First-principles data

silanol-bearing α-cristobalite SiO₂(101) (4.9 single SiOH/nm²), one impact of a neutral 50 eV Ar atom, incident along the surface normal, on a trajectory passing 0.60 Å from the H atom 0.1 Å above the top and 1.31 Å from the O atom 0.3 Å below the top, substrate at 0 K by r2SCAN+rVV10 on r2SCAN geometries (remark: not checked against measurements; a longer run might end differently; the slab is thin for this impact; one trajectory, not a mean) -> lasting energy change (of the relaxed slab holding the Ar and whatever left it, at rest, over the untouched slab and the free projectile) 6.52 eV
Si(111) surface terminated by one H per top-layer Si, after replacement of 5.2 per nm² of the H by Cl, one impact of a neutral 25 eV Ar atom, perpendicular incidence, target point 0.1 Å from the highest Si, line 0.10 Å from H lying 1.5 Å above the top and 0.10 Å from Si lying at the top, substrate at 0 K by r2SCAN (remark: not checked against measurements; one trajectory, not a mean) -> lasting energy change (of the relaxed slab and whatever left it, at rest, over the untouched slab and the free projectile) 9.24 eV